{"formula": "Ag₂ZnSiTe₄", "sg": "I4̄2m, no. 121", "case": "temperature: 300", "xc": "Boltzmann equation in r2SCAN", "average κL at 300 K (BTE, r2SCAN) [W m-1 K-1]": 1.40, "lowest directional κL at 300 K (r2SCAN, phonon BTE) [W m-1 K-1]": 1.06, "κph anisotropy ratio (max/min, 300 K, r2SCAN-BTE)": 1.48, "r2SCAN BTE mode-averaged phonon linewidth normalized by frequency at 300 K [%]": 3.80, "Wigner coherence term as a fraction of the total lattice thermal conductivity at 300 K (r2SCAN, Boltzmann transport) [%]": 7.38}